First-principles data

Formula  System  Theory  Remark  Result
surface reaction CH2C(CH)CH2* + O* ⟶ CH2C(C)CH2* + OH* on the Ru(10-15) slab  -  harmonic transition-state theory on rev-vdW-DF2  this method missed its lab check on barriers  log10 of the forward rate constant in s⁻¹ at 200 °C, per site at unit coverages -2.8; log10 of the forward rate constant in s⁻¹ at 300 °C, per site at unit coverages 0.0; log10 of the forward rate constant in s⁻¹ at 400 °C, per site at unit coverages 2.0; log10 of the reverse rate coefficient in s⁻¹ per surface site at 300 °C, for unit coverages of the reacting species -3.0
the reaction CCHCHCCHC* → CHCCHCHC* + C* on Rh(111) precovered with 6.0 O per nm²  1.01 nm² cell  harmonic transition-state theory on RPBE//rev-vdW-DF2  the layer rearranges into a higher form than its reference, and a lower one may exist  log10 of the rate constant of the forward reaction in s⁻¹ at 200 °C -3.0; log10 of the rate constant of the forward reaction in s⁻¹ at 300 °C -0.2; log10 of the rate constant of the forward reaction in s⁻¹ at 400 °C 1.8; log10 of the reverse rate coefficient in s⁻¹ per surface site at 300 °C, for unit coverages of the reacting species 4.6
reaction MoO2(acac)2* + O* → MoO2(CH3C(O)CHC(CH2)O)(acac)* + OH* on Mo(321)  acac: acetylacetonate  harmonic transition-state theory on rev-vdW-DF2  this method missed its lab check on barriers; the barrier may be far too high, as the path may not begin at the reactant's lowest pose  log10 of the forward rate constant in s⁻¹ at 200 °C, per site at unit coverages -5.9; log10 of the forward rate constant in s⁻¹ at 300 °C, per site at unit coverages -2.6; log10 of the forward rate constant in s⁻¹ at 400 °C, per site at unit coverages -0.3; log10 of the reverse rate coefficient in s⁻¹ per surface site at 300 °C, for unit coverages of the reacting species -11.1
SiCl3CH3(a) → CH3(a) + SiCl3(a) on the iridium (111) surface  -  harmonic transition-state theory on rev-vdW-DF2  this method missed its lab check on barriers; only an estimate, as no saddle converged  log10 of the rate constant of the forward reaction in s⁻¹ at 200 °C 6.2; log10 of the rate constant of the forward reaction in s⁻¹ at 300 °C 7.2; log10 of the rate constant of the forward reaction in s⁻¹ at 400 °C 7.9; log10 of the reverse rate coefficient in s⁻¹ per surface site at 300 °C, for unit coverages of the reacting species -2.2; reactive sticking coefficient at 300 °C (log10) -4.7